A Zn_Si center in Ni2Si (dinickel silicide) (No. 62) (Δμi ≤ 0 and vacancy E_f ≥ 0 as the only bounds on the rich limits, no limits from other compounds) was studied in DFT-r2SCAN (remark: not checked against measurements), where its defect formation energy of dissolved Zn, Ni-rich chemical potentials, bulk Zn reference equals -0.77 eV and its defect formation energy of dissolved Zn, Si-rich chemical potentials, bulk Zn reference equals 0.81 eV.
a shorted capacitor of polar (Pca21) Hf0.5Zr0.5O2 (111) between Rh(111) electrodes (6 cation planes thick, ordered alloy, fcc Rh strained to fit the film, abrupt single-domain model, polarization counted from cubic fluorite, with 1/2 O added and 1/2 H added for each outermost cation at its top interface, polarized toward the top interface) was studied in RPBE on r²SCAN+rVV10 geometries (remark: the same calculation in HSE06 missed its lab check), where its electron barrier height for polarization directed away from the interface equals 1.93 eV, its electron Schottky barrier height with polarization pointing toward the interface equals 2.30 eV, its hole barrier Φh at the interface with negative bound polarization charge equals 2.21 eV and its hole barrier height for polarization directed toward the interface equals 1.84 eV.
Within DFT-r2SCAN, a Sb_Zr center in ZrN (zirconium nitride) (No. 225) is found to have a QTAIM atomic charge q(Sb) of 1.61 e, a local magnetic moment on Sb of 0 Bohr magnetons and a nearest Sb–N separation of 2.32 Å.
Within DD-r²SCAN, Nb on Ga's site in zinc-blende GaP (F-43m) (net spin 2 μB at charge 0 and 1 μB at charge -1) (remark: the spin is unsure; from an extrapolated curve; such barriers missed their lab check, and real ones can be far lower) is found to have a classical activation energy for electron capture at charge 0, from the CC diagram of 0.01 eV.
The ligand transfer F* + SiI4 → I* + SiFI3, which hands I to a top La atom (originally bonded to 9 F) on LaF3(0001) slab (1.33 nm² slab cell) was studied in r²SCAN+rVV10 (remark: this method missed its lab check on barriers; other bonds change too), where its intrinsic barrier from the adsorbed state equals 0.53 eV, its relative energy of the transition state, with the separated reactants as zero equals -0.25 eV, its reverse reaction barrier with the products still adsorbed equals 1.32 eV and its max_(i<j) (Ej − Ei) along the reaction path, including desorption equals 0.85 eV.
an anatase TiO2 supercell of 16 formula units with 1 Y and 1 Sb substituting for Ti (most stable arrangement identified, C2 cell fully relaxed at 0 GPa, ideal anatase axis convention with a ≤ b) was studied in PBEsol on r²SCAN+rVV10 geometries (remark: not checked against measurements), where its mean Y Born charge Z* parallel to a equals 4.30 e, its average Y Born charge Z* parallel to b equals 4.30 e, its mean cc component of the Born effective charge tensor of Y equals 4.34 e, its mean O Born charge Z* parallel to a equals -3.05 e, its average O Born charge Z* parallel to b equals -3.05 e and its mean cc component of the Born effective charge tensor of O equals -2.67 e.
Within optB88-vdW//rev-vdW-DF2, N2H4* → 2 NH2* on acac-precovered Ir(111) (3.1 acac/nm²) (1.61 nm² cell, acac: acetylacetonate) (remark: the same calculation in rev-vdW-DF2 missed its lab check on clean surfaces' barriers; the layer has a lower arrangement that the search missed; the search may have missed a lower arrangement of the layer; any barrier to entering the layer is left out) is found to have a transition-state energy relative to the gas-phase reactant of -0.86 eV.
Within DFT-r2SCAN, a Ga atom (bonded to 5 O; 3.26 Å from the defect) at interstitial H (charge -1; as H on metal; nearest metals Ga at 1.5 Å, Zn at 2.4 Å, Ga at 2.5 Å, Ga at 2.9 Å and Ga at 3.3 Å) in amorphous gallium zinc oxide with an atomic Ga:Zn ratio of 2:1 (remark: such values missed their lab check; a learned potential made the glass; usually not the lowest form at this charge) is found to have a ⁷¹Ga quadrupolar coupling constant C_Q of 18.7 MHz and an electric field gradient asymmetry parameter of 0.36.
A Ta_Ga center in zinc-blende gallium arsenide (No. 216) (q = +2, no scattering by free electrons or holes) was studied in PBEsol (partly with r²SCAN force constants) + T-matrix and Boltzmann transport (remark: the same calculation in r2SCAN missed its lab check on dopants that give free carriers; the defect's scattering is probably a little low; from a small supercell, whose images affect the defect strongly), where its κ_lat(300 K) at a defect concentration of 1×10¹⁷ cm⁻³ equals 35.8 W m⁻¹ K⁻¹, its κph (T = 300 K, n_def = 1 × 10¹⁸ cm⁻³) equals 35.1 W m⁻¹ K⁻¹, its phonon contribution to the thermal conductivity at 300 K with 1 × 10¹⁹ defects per cm³ equals 29.9 W m⁻¹ K⁻¹, its κL at 300 K with 1 × 10²⁰ defects/cm³ equals 17.1 W m⁻¹ K⁻¹ and its phonon thermal conductivity at 300 K and a defect density of 1 × 10²¹ cm⁻³ equals 6.53 W m⁻¹ K⁻¹.
Within DFT-r2SCAN, vacancy-mediated Re diffusion in TaB2 (tantalum diboride) (No. 191) (substituting for Ta, as a complex with a vacant Ta site) is found to have a Bader charge on Re in the most stable configuration of 0.52 e, a Re magnetic moment in the lowest-energy configuration of 0 Bohr magnetons, a defect relaxation volume in the ground state of -5.2 Å³ and a shortest Re-B distance in the lowest-energy state of 2.28 Å.
cleavage of the In-O bond of an In(OH)2(H2O)-OZn(OH)(H2O)2 model cluster (oxide of In, Ga, Zn or Sn, e.g. IGZO, ITO) by HF in water (pathway with the entering group first bound to the metal, at 1 M etchant with 3 more explicit waters) was studied in r²SCAN-D4/SMD//B3LYP-D4 (remark: this method missed its lab check; includes the metal's uptake of water; the metal may hold too few waters; forms with a further bridge, which can be much lower, were left out), where its Gibbs free energy of the first transition state (In-F bond formation) relative to the separated reactants at 25 °C equals -29.9 kJ mol⁻¹, its ΔG of the intermediate vs. separated reactants (bond intact, new ligand other than H2O on the metal, 25 °C) equals -54.8 kJ mol⁻¹, its Gibbs free energy change ΔG on going from the separated reactants to the second TS (In–O scission) at 25 °C equals -22.7 kJ mol⁻¹ and its Gibbs free energy of the product complex relative to the separated reactants at 25 °C equals -39.1 kJ mol⁻¹.
Within r²SCAN ΔSCF on r²SCAN+rVV10 geometries, a C atom (in C2H5Al; bonded to 3 H and C) of reacted AlEt3 (split into C2H5Al (on Pt) and 2 × C2H5 (on Pt)) on bare Pt(111) slab (0.94 nm⁻² coverage) (remark: not checked against measurements; other products may be lower) is found to have an initial-state part of the C 1s shift (relative to C bonded to 3 H and C in gaseous AlEt3, after adding the adsorbate-free surface's work function) of 1.38 eV.
a 5-atom Mn cluster on clean beta-phase Si3N4(0001) (lowest-energy non-flat-lying structure) was studied in r²SCAN+rVV10 (remark: an atom lies within the surface; the surface is metastable, as it has a lower form), where its minimum Mn-Mn interatomic distance in the cluster equals 2.62 Å, its nearest-neighbor distance to a surface N atom equals 2.00 Å, its qB(cluster) equals 3.64 e, its cluster net spin magnetic moment from Hirshfeld analysis equals 14.8 Bohr magnetons and its adhesion energy of the cluster to the support, without cluster relaxation energy (positive = attractive) equals 13.35 eV.
Within LAK ΔSCF on r²SCAN geometries, a Zn atom (with a share of the trapped electrons; neighbours O at 1.90, 2.10 and 2.15 Å; nearest metal Zn at 2.37 Å; 1.97 Å from the defect) at an O vacancy holding one H (charge -1; as H on metal; the missing O was bonded to 4 Zn; nearest metals Zn at 1.8 Å, Zn at 1.8 Å, Zn at 2.0 Å, Zn at 2.2 Å and Ga at 3.1 Å) in amorphous Ga-Zn oxide (Ga:Zn = 1:2) (remark: not checked against measurements; a learned potential made the glass; it may ionize in a larger cell; metals trap two of the electrons, and in HSE06 such forms are almost never as stable as charge +1; without the cell's charged background, about 0.2 eV higher per unit of positive charge) is found to have a Zn 2p binding energy relative to the average for zinc in the defect-free film of -0.50 eV.
The (C_O–C_O) defect complex in ordered Hf0.5Zr0.5O2 (No. 7) (polar orthorhombic phase, Hf and Zr in alternate (001) planes, charge +1, spin 1/2, on the O site with 2 Hf and 2 Zr at a mean 2.19 Å and the O site with 2 Hf and 2 Zr at a mean 2.19 Å, about C1 symmetry, nucleus: Hf with 7 O at 2.05 to 2.26 Å, 4.72 Å from the atom with the most spin) was studied in r²SCAN on HSE06 geometries (remark: this charge is never the stable one), where its integrated spin magnetization in the atom's Voronoi volume equals 0.004 electrons.
Within ωB97X-D3(BJ), gaseous Nb(O)HEt2⁻ (doublet, rearranged, anion of: diethylhydridooxoniobium) is found to have a zero-point energy EZP of 3.665 eV.
Ga hopping between interstitial positions in TaTiN2 (No. 141) (ordered alloy) was studied in PBEsol on r²SCAN geometries (remark: not checked against measurements), where its diffusion barrier along [010] equals 1.34 eV, its migration barrier in all three dimensions equals 1.56 eV, its formation energy of the highest transition state for Ga migration, referenced to bulk Ga equals 10.91 eV, its relative energy of the true interstitial configuration, referenced to the most stable configuration with the atom on a host site equals 1.09 eV and its migration barrier for purely interstitial diffusion, without occupying a host lattice site equals 0.25 eV.
Re on Zn's site in Zn4SeS3 (P-43m) (an ordered alloy, with the pure elements as reservoirs) was studied in rev-vdW-DF2 with HSE06 band edges (remark: not checked against measurements), where its defect formation energy with EF halfway between the VBM and CBM equals 4.30 eV and its preferred defect charge q with the electron chemical potential at mid-gap equals 1 e.
Within PBE0-D3(BJ)//ωB97X-D3(BJ), the gas-phase dissociation MnCp(CO)2(CNMe) → Mn(CO)2(CNMe) + Cp (CNMe: methyl isocyanide) (remark: not checked against measurements; the double hybrid and the other functionals disagree) is found to have a bond dissociation energy at 0 K of 4.21 eV.
the reaction Ni(iPr-dad)2* → Ni(CH3CH(CH3)NCHCHNC(CH3)CH3)(iPr-dad)* + H* on Ni/Si-terminated NiSi(111) precovered with 3.9 I per nm² (1.54 nm² cell, iPr-dad: 1,4-diisopropyl-1,4-diazabutadiene) was studied in r²SCAN+rVV10//rev-vdW-DF2 (remark: the same calculation in rev-vdW-DF2 missed its lab check on clean surfaces' barriers), where its ETS − EIS, with the adsorbed reactant as initial state equals 0.41 eV.
Within DFT-r2SCAN, Ti on Si's site with added H near the interface of nitrided SiO2 on the polar faces of 4H-SiC (interface 1, nitrided SiO2 against the Si face ((0001)) of 4H-SiC, 3.1 Å into the 4H-SiC) (remark: one site in one model; a metastable level in HSE06; its depth differs with its charge; not checked against measurements) is found to have an E(+1/0) − EV in terms of the 4H-SiC valence band edge of 1.06 eV and an E(0/-1) − EV in terms of the 4H-SiC valence band edge of 0.93 eV.
Al on Si's site next to Ge on Si's site in 4H-SiC (P63mc) (4H polytype, charge 0, spin 1/2, on the hexagonal site of Si and the hexagonal site of Si, about C1 symmetry, nucleus: Al with 4 C at 1.96 to 2.01 Å, part of the defect, 2.01 Å from the atom with the most spin) was studied in DFT-HSE06 (remark: probably depends on the cell's size), where its e²qQ/h of ²⁷Al equals 7.07 MHz, its asymmetry parameter η equals 0.26, its integrated spin magnetization in the atom's Voronoi volume equals 0.023 electrons, its net s-electron spin within the atom's projector augmented-wave sphere equals -0.003 electrons, its p-orbital spin population in the atom's PAW sphere equals 0.015 electrons and its d-orbital spin population in the atom's PAW sphere equals 0.010 electrons.
Within PBEsol on HSE06 geometries, the (N_O–V_Al) defect complex in theta-alumina (charge -2, spin 1, on the Al site with 4 O at a mean 1.77 Å and the O site with 3 Al at a mean 1.83 Å, about Cs symmetry, nucleus: Al with 5 O at 1.84 to 2.09 Å and 1 N at 1.93 Å, 1.93 Å from the atom with the most spin, mean of 2 alike) is found to have an e²qQ/h of ²⁷Al of -4.61 MHz and an integrated spin magnetization in the atom's Voronoi volume of 0.009 electrons.
Within LAK on r²SCAN geometries, an O atom (bonded to 3 In and 1 Zn at 2.00 to 2.27 Å) in a-InGaZnO (In:Ga:Zn = 3:2:1) (quenched, defect-free, sample ID 7) (remark: such values missed their lab check; a learned potential made the glass; the sign means little, as η is near 1) is found to have a ¹⁷O quadrupole coupling constant (C_Q) of 1.38 MHz.
the gas-phase protolysis Nb(OH)Cl4 + H2O → Nb(OH)2Cl3 + HCl was studied in ωB97M-V//ωB97X-D3(BJ) (remark: this method missed its lab check on transition metals' reaction enthalpies), where its ΔrH(298 K) equals -9.1 kJ mol⁻¹, its ΔGr at 1 bar and 100 °C equals -3.9 kJ mol⁻¹, its ΔGr at 1 bar and 200 °C equals -2.7 kJ mol⁻¹, its ΔGr at 1 bar and 300 °C equals -1.7 kJ mol⁻¹ and its ΔGr at 1 bar and 400 °C equals -0.8 kJ mol⁻¹.
Within LAK on r²SCAN geometries, BAs (F-43m) with C on 1.56% of the As sites (5.7×10²⁰ cm⁻³) (periodic array of neutral dopants, at the undoped r2SCAN lattice, no spin-orbit coupling) (remark: the same calculation in HSE06 missed its lab check) is found to have a calculated energy gap change due to doping, between the band edges of host character of -0.011 eV.
Within r²SCAN ΔSCF on r²SCAN+rVV10 geometries, an N atom (bonded to 3 C, and to Ge of the surface) of intact adsorbed NMe3 on bare Ge(100), with buckled dimers (p(2×2)) (coverage 0.78 per nm²) (remark: not checked against measurements) is found to have a core-level N 1s binding-energy shift (relative to N bonded to 3 C in gaseous NMe3) of 0.86 eV, an initial-state part of the N 1s shift (relative to N bonded to 3 C in gaseous NMe3) of 3.41 eV and a final-state (screening) part of the N 1s shift (relative to N bonded to 3 C in gaseous NMe3) of -2.55 eV.
A C_O center in rock-salt magnesium oxide (total spin moment of 1 μB in the +3 charge state and 2 μB in the +2 charge state, with a metastable structure in the +3 charge state) was studied in HISS + one-dimensional multiphonon theory with HSE06 coupling (remark: it has rearranged away from the named sites; one charge is never the lowest (negative U); one vibration describes it poorly; the repulsion is overstated; such values missed their lab check badly, and real capture can be far faster), where its hole capture cross section by direct multiphonon emission at 300 K for the defect in charge state +2 equals 3.2e-22 cm².
dissociation of adsorbed AlI3 into AlI2* and I* on Al-terminated Al3Ta(110) bearing 3.6 N(CH3)2 per nm² (slab cell with a surface area of 1.4 nm²) was studied in harmonic transition-state theory on r²SCAN+rVV10//rev-vdW-DF2 (remark: the same calculation in rev-vdW-DF2 missed its lab check on clean surfaces' barriers; the layer rearranges into a higher form than its reference, and a lower one may exist; no saddle, and the path may rise further; may be too fast, as any rise to the separated fragments isn't counted), where its log10 of the reactive uptake coefficient at 300 °C, excluding site blocking by the layer equals -0.1.
Within rev-vdW-DF2, the band of the bend of OH bonded to Si (mixed with the rock of CH3 bonded to N; the higher in wavenumber of 2 such; one mode per cell) at the reacting site after the step Hf-O-H* + SiH(NMe2)3 → Hf-O-SiH(NMe2)2* + HNMe2 (earlier: HfCl4 binds at O-H and loses Cl as HCl, then H2O replaces the grafted group's Cl with OH, releasing HCl (three times)) on alpha-cristobalite SiO2 (101) surface carrying 4.9 × 10¹⁴ single silanols/cm² (1.6 nm² per periodic cell) (remark: such values missed their lab check in r2SCAN+rVV10; the product may have lower forms) is found to have a vibrational frequency in the harmonic approximation of 1080 1/cm.
Within r²SCAN on HSE06 geometries, the (As_N–Li_Ga) defect complex in wurtzite gallium nitride (No. 186) (charge -1, spin 1/2, about C3v symmetry, nucleus: Ga with 4 N at 1.96 to 1.97 Å, 3.49 Å from the atom with the most spin) is found to have an e²qQ/h for ⁶⁹Ga of 5.54 MHz and an integrated spin magnetization in the atom's Voronoi volume of 0.002 electrons.
Within LAK on r²SCAN geometries, an O atom (bonded to 1 Ga and 3 Zn; 2.72 Å from the defect) at interstitial H (charge -1; as H on metal; nearest metals Zn at 1.7 Å, Zn at 2.0 Å, Zn at 2.4 Å, Zn at 2.5 Å and Zn at 2.9 Å) in amorphous gallium zinc oxide with an atomic Ga:Zn ratio of 1:5 (remark: such values missed their lab check; a learned potential made the glass; usually not the lowest form at this charge) is found to have a ¹⁷O quadrupole coupling constant (C_Q) of -1.51 MHz.